Calculated properties

Formula, Symmetry, Case, Method, Remark, Result
PbZn4S3Se2, R3m, -, MACE-MPA-0 (machine-learned potential), -, single-crystal elastic constant C11 76.86 GPa; single-crystal elastic constant C12 44.27 GPa; single-crystal elastic constant C13 28.64 GPa; single-crystal elastic constant C33 99.28 GPa; single-crystal elastic constant C44 -18.21 GPa
Ru3Ge4, R-3m, -, SevenNet-l3i5 (machine-learned potential), -, single-crystal elastic constant C11 118.4 GPa; single-crystal elastic constant C12 179.9 GPa; single-crystal elastic constant C13 170.9 GPa; single-crystal elastic constant C33 275.6 GPa; single-crystal elastic constant C44 73.45 GPa
HfCuF6, R-3, -, SevenNet-0 (machine-learned potential), -, single-crystal elastic constant C11 18.16 GPa; single-crystal elastic constant C12 8.87 GPa; single-crystal elastic constant C13 15.59 GPa; single-crystal elastic constant C33 56.09 GPa; single-crystal elastic constant C44 2.13 GPa
NaCu3Se2, R-3m, -, PET-OMat-S (machine-learned potential), -, single-crystal elastic constant C11 19.99 GPa; single-crystal elastic constant C12 129.0 GPa; single-crystal elastic constant C13 26.23 GPa; single-crystal elastic constant C33 71.90 GPa; single-crystal elastic constant C44 -2.65 GPa
CaLa2O4, Fd-3m, on the lattice of CaY2O4, MACE-MPA-0+D3(BJ) (machine-learned potential), -, single-crystal elastic constant C11 158.3 GPa; single-crystal elastic constant C12 159.8 GPa; single-crystal elastic constant C44 16.46 GPa
Pb2ZnGe2O7, P-421m, -, MACE-MPA-0 (machine-learned potential), -, single-crystal elastic constant C11 78.80 GPa; single-crystal elastic constant C12 68.73 GPa; single-crystal elastic constant C13 33.93 GPa; single-crystal elastic constant C33 97.33 GPa; single-crystal elastic constant C44 -3.33 GPa
AgMnSi, P4/nmm, -, SevenNet-0 (machine-learned potential), -, single-crystal elastic constant C11 123.9 GPa; single-crystal elastic constant C12 74.76 GPa; single-crystal elastic constant C13 80.53 GPa; single-crystal elastic constant C33 188.8 GPa; single-crystal elastic constant C44 -40.95 GPa
Ti3PtAu2, P4/mmm, -, MACE-MPA-0 (machine-learned potential), -, single-crystal elastic constant C11 136.6 GPa; single-crystal elastic constant C12 160.6 GPa; single-crystal elastic constant C13 125.5 GPa; single-crystal elastic constant C33 115.0 GPa; single-crystal elastic constant C44 55.66 GPa
HfTa2Zn3, P4/mmm, -, SOGGA11, doubtful: the cell is unstable against strain in DFT, single-crystal elastic constant C11 104.8 GPa; single-crystal elastic constant C12 136.2 GPa; single-crystal elastic constant C13 102.0 GPa; single-crystal elastic constant C33 195.7 GPa; single-crystal elastic constant C44 59.77 GPa
RuAuF6, R-3m, -, DFT-PBEsol, doubtful: the cell is unstable against strain in DFT, single-crystal elastic constant C11 -6.12 GPa; single-crystal elastic constant C12 110.5 GPa; single-crystal elastic constant C13 31.71 GPa; single-crystal elastic constant C33 45.55 GPa; single-crystal elastic constant C44 5.20 GPa
Mo2Al3, I4/mmm, lattice fixed to that of Fe2Al3, MACE-MPA-0 (machine-learned potential), -, single-crystal elastic constant C11 262.0 GPa; single-crystal elastic constant C12 317.5 GPa; single-crystal elastic constant C13 311.2 GPa; single-crystal elastic constant C33 408.8 GPa; single-crystal elastic constant C44 165.4 GPa
WMo2Co, R-3m, -, PET-OMat-S (machine-learned potential), -, single-crystal elastic constant C11 234.7 GPa; single-crystal elastic constant C12 348.8 GPa; single-crystal elastic constant C13 154.9 GPa; single-crystal elastic constant C33 374.0 GPa; single-crystal elastic constant C44 -79.97 GPa
TiSi, P4/mmm, on the lattice of TiAl, PET-OMAD-S (machine-learned potential), -, single-crystal elastic constant C11 181.4 GPa; single-crystal elastic constant C12 4.39 GPa; single-crystal elastic constant C13 28.85 GPa; single-crystal elastic constant C33 172.0 GPa; single-crystal elastic constant C44 50.65 GPa
VTe2, P-3m1, -, r²SCAN+rVV10, doubtful: the cell is unstable against strain in DFT, single-crystal elastic constant C11 21.93 GPa; single-crystal elastic constant C12 87.60 GPa; single-crystal elastic constant C13 24.33 GPa; single-crystal elastic constant C33 33.29 GPa; single-crystal elastic constant C44 24.26 GPa
AgFeIr2, Fm-3m, -, PET-OMat-S (machine-learned potential), doubtful: the cell is unstable against strain in DFT, single-crystal elastic constant C11 179.0 GPa; single-crystal elastic constant C12 187.4 GPa; single-crystal elastic constant C44 108.7 GPa
LaPb, Pm-3m, -, BEEF-vdW, doubtful: the cell is unstable against strain in DFT, single-crystal elastic constant C11 1.70 GPa; single-crystal elastic constant C12 65.30 GPa; single-crystal elastic constant C44 -9.90 GPa